Co7PtSi4 (space group Pmm2, no. 25) / WC / D(E) averaged from about 0.4 eV below to about 0.4 eV above E_F: 0.945 states/eV per atom / spin polarization around the Fermi energy: -7.05 % / largest atomic spin magnetic moment: 0.286 μB
GePb3Si6 (space group R3m, no. 160) / PET-MAD-S 1.6 (machine-learned potential) / B_0: 60 GPa
Fe2MnNi5Pt4 (space group Pmm2, no. 25) / SevenNet-l3i5 (machine-learned potential) / formation energy from the elements: -0.2 eV per atom
S2SeZn3 (space group C222, no. 21), uniaxially strained by -2.4% along [010] / PBE / a-axis length: 3.859 angstrom / unit-cell edge length b: 6.600 angstrom / c-axis length: 8.932 angstrom / mass per unit volume: 4.952 g/cc / mean nearest-neighbor separation: 2.414 angstrom / shortest center-to-vertex distance in the S coordination polyhedron: 2.399 angstrom
Mo2S3Se (space group P3m1) / GFN1-xTB (tight binding) (remark: doubtful: it relaxed to a cell whose proportions differ from the given one's by over 8%) / volume per atom: 18 Å³/atom
thortveitite-type manganese pyrovanadate, uniaxially strained by +2.4% along [010] / MACE-MPA-0 (machine-learned potential) / strain energy: 2.032 meV/atom / σ_uniaxial (tensile > 0): 1.908 GPa
CoFe3Ni8 (space group P2/m, no. 10) / LDA / volume per atom: 10 Å³/atom
ordered Mo0.5W0.5Se3 (space group P4mm, no. 99) / PET-OMAD-S (machine-learned potential) (remark: doubtful: it relaxed to a cell whose proportions differ from the given one's by over 8%; without LO-TO splitting) / maximum zone-center phonon frequency (no LO-TO splitting): 359 1/cm
bismuth triiodide, two-dimensional (2D) nanosheet / r2SCAN / calculated VBM–CBM gap: 2.9 eV
HfO4V (space group Cmmm, no. 65), uniaxially strained by +2.25% along [001] / PET-OMat-S (machine-learned potential) / strain energy: 5.239 meV/atom / σ_uniaxial (tensile > 0): 6.567 GPa
InO3Sc (space group R3c, no. 161), biaxial ε_∥ = +0.75%, (10-10) plane / TPSS / CBM effective mass: 0.38 m₀
Cu4MgSn (space group F-43m, no. 216), under 4 GPa pressure / RPBE+D3 / volume per atom: 14 Å³/atom
K2NiF4-type MoO4Sr2, uniaxially strained by -2.4% along [110] / PBEsol / D(E) averaged from about 0.2 eV below to about 0.2 eV above E_F: 0.330 states/eV per atom / strain energy: 4.448 meV/atom / σ_uniaxial (tensile > 0): -4.260 GPa
CeORbSe (space group Pmm2, no. 25) / MACE-MPA-0 (machine-learned potential) / B_0: 20 GPa
Ga2InSb3 (space group I-4m2, no. 119), biaxial ε_∥ = -1.2%, (100) plane / r2SCAN / c-axis length: 18.57 angstrom / mass per unit volume: 5.639 g/cc / mean nearest-neighbor separation: 2.678 angstrom / shortest center-to-vertex distance in the Ga coordination polyhedron: 2.652 angstrom / largest Ga–ligand distance in the first coordination shell: 2.673 angstrom / ε_⊥ (normal to the (100) plane): 0.766 %
ordered W0.25Mo0.75Te2 (space group Pmm2, no. 25), uniaxially strained by -1% along [100] / rev-vdW-DF2 (remark: doubtful) / CBM effective mass: 0.48 m₀